Compound & Symmetry & Functional & Result \\
\hline
Bi$_2$Ge$_2$Se$_5$ & P$\bar{3}$m1, No. 164 & r2SCAN+D4 with the gap of HSE06, with independent particles & k$_{film}$(193 nm) 1.54; refractive index n of the film at 193 nm 0.68 \\
Tb-Co-Os compound Tb$_2$CoOs$_3$ & R$\bar{3}$m, No. 166 & r2SCAN, with independent particles & k$_{film}$(193 nm) 2.10; refractive index n of the film at 193 nm 1.55; film thickness required to reach an optical density of 3 at 193 nm 52 nm \\
lanthanum gallium selenide La$_3$GaSe$_6$ & Cmc2$_1$, No. 36 & r2SCAN with the gap of HSE06, with independent particles & k$_{film}$(193 nm) 2.11; refractive index n of the film at 193 nm 2.30 \\
Cu2Sb & P4/nmm & r2SCAN+rVV10, with independent particles & k$_{film}$(193 nm) 2.00; refractive index n of the film at 193 nm 1.27; film thickness required to reach an optical density of 3 at 193 nm 55 nm \\
tricobalt boride & Pnma, No. 62 & r2SCAN, with independent particles & k$_{film}$(193 nm) 1.83; refractive index n of the film at 193 nm 1.59 \\
Sc-Mg-Cu compound Sc$_3$MgCu$_4$ & P4/mmm, No. 123 & r2SCAN, with independent particles & k$_{film}$(193 nm) 2.31; refractive index n of the film at 193 nm 1.19; film thickness required to reach an optical density of 3 at 193 nm 48 nm \\
barium nickel osmium oxide BaNiOsO$_6$ & P312, No. 149 & r2SCAN, with independent particles & k$_{film}$(193 nm) 0.25; refractive index n of the film at 193 nm 1.72 \\
gold cadmium arsenide Au$_4$Cd$_{10}$As & R$\bar{3}$m, No. 166 & r2SCAN, with independent particles & k$_{film}$(193 nm) 1.35; refractive index n of the film at 193 nm 0.73 \\